DFT results

Compound & Symmetry & Method & Result \\
\hline
Tm5Pd2Cd & I4/mcm & DFT-r2SCAN & volumetric mass density 9.93 g cm⁻³; energy above the convex hull of competing phases 34 meV/atom; total density of states (TDOS) at E$_{F}$ 0.92 per eV per atom \\
Ca$_{3}$Cu$_{2}$Si$_{2}$ & Immm, #71 & DFT-r2SCAN & volumetric mass density 3.21 g cm⁻³; energy above the convex hull of competing phases 36 meV/atom; cohesive energy per atom 3.73 eV/atom; total density of states (TDOS) at E$_{F}$ 0.48 per eV per atom \\
YCuSn & P6$_{3}$mc, #186 & DFT-r2SCAN & volumetric mass density 6.98 g cm⁻³; cohesive energy per atom 4.43 eV/atom; total density of states (TDOS) at E$_{F}$ 0.12 per eV per atom \\
KGeSiH & P3m1, #156 & r2SCAN+rVV10 & volumetric mass density 2.89 g cm⁻³; energy above the convex hull of competing phases -3 meV/atom; cohesive energy per atom 3.23 eV/atom \\